First-principles data

gaseous ZrCl3(NC4H8), NC4H8: pyrrolidino | PBE0-D3(BJ) | shortest Zr-Cl distance, centre to ligand 2.342 Å | longest Zr–Cl distance from central atom to ligand 2.355 Å | Zr-N bond distance, center to ligand 1.968 Å | intrinsic atomic orbital charge on the central Zr 1.30 e | Bader charge of the central Zr atom 2.37 e